Computed values

hafnium tritelluride (space group P21/m) was studied in HSEsol, where its computed band gap equals 0.00 eV. Within r2SCAN, the gold silver bismuth selenide AuAgBiSe3 (space group P21/m) is found to have a computed band gap of 0.00 eV. Within PBEsol, an intermetallic Ti6Ir5(010) slab (space group Cmmm) (12.7 Å thick) is found to have a computed band gap of 0.00 eV. A freestanding sheet of Ga3S2Se (space group Cm) (thickness 1 layer) was studied in rVV10, where its computed band gap equals 1.79 eV. Within OFR2, intermetallic W5Al (space group C2/m) is found to have a computed band gap of 0.00 eV. a cadmium metagermanate(001) slab (space group C2/c) (7.9 Å thick) was studied in PBEsol+D3(BJ), where its computed band gap equals 1.05 eV. The (110) facet of thallium indium bromide Tl4InBr5 (space group I4/m) (7.3 Å thick) was studied in HISS+SOC, where its computed band gap equals 2.93 eV. Within PBE0@PBE, a freestanding sheet of In6S3Se2Te (space group Cm) (thickness 1 layer) is found to have a computed band gap of 2.85 eV. The (0001) surface of RhZn2Ga (space group P63/mmc) (7.9 Å film) was studied in TM, where its computed band gap equals 0.00 eV. Within sX-LDA, the (010) surface of Al2Te3 (space group Cc) (19.0 Å film) is found to have a computed band gap of 1.42 eV. As measured, bulk Al2Te3 (phase not stated) has a band gap of 2.5 eV. The (100) facet of strontium gold copper germanide SrAuCuGe2 (space group I-4m2) (6.5 Å thick) was studied in HSE06, where its computed band gap equals 0.00 eV. Within HSE12s, the (100) surface of BaCa (space group P4/nmm) (11.7 Å film) is found to have a computed band gap of 0.00 eV.